Computed values

We ran r2SCAN+rVV10 on Fd-3m LiZn(110) on F-43m CuI(110) and found that its shortest distance across the interface is 2.40 Å and its interface dipole Δ is -0.22 eV.